Within MACE-MPA-0 (machine-learned potential), strontium calcium lead oxide (SrCaPb2O6) in I-42m (using the SrCaSn2O6 cell parameters) is found to have a minimum optical phonon frequency ω_min at the Γ point (imaginary modes negative) of -186.0 1/cm.

Within GGA-PBE, ruthenium tungsten carbide (RuWC2) in P3m1 (remark: without LO-TO splitting) is found to have a highest optical phonon frequency at Γ of 707 1/cm.

Within GGA-PBE, SbAlP2 in R3m (remark: without LO-TO splitting) is found to have a highest optical phonon frequency at Γ of 471 1/cm.

intermetallic Ni3Cu3Sn2 in Pm (uniaxial strain ∥ [001]: -3%, transverse dimensions constant) was studied in MACE-MPA-0 (machine-learned potential), where its energy difference ΔE with respect to the unstrained lattice equals 8.380 meV per atom and its σ (uniaxial, tension positive) equals -7.121 GPa.

Within HSE06@PBE, an isolated sheet of WAsBr (biaxial in-plane strain ε = +2%) is found to have a calculated smallest valence-to-conduction band gap at the same k-point of 1.377 eV.

Ge4Si3C3 in R3m was studied in GGA-PBEsol, where its average DOS within approximately ±0.2 eV of the Fermi level equals 0.259 states/eV per atom.

lithium iron nickel oxide (Li2FeNiO4) in I-4m2 was studied in SevenNet-0 (machine-learned potential), where its bulk modulus B equals 89 GPa.

TiW in Cmmm (+0.8% biaxial strain in the (010) plane) was studied in GGA-PBE, where its cell parameter a equals 3.199 Å, its b equals 4.510 Å, its lattice parameter c equals 4.523 Å, its ρ_calc equals 11.79 g/cm³, its average nearest-neighbour interatomic distance equals 2.765 Å and its shortest W–neighbor distance in the first coordination shell equals 2.765 Å.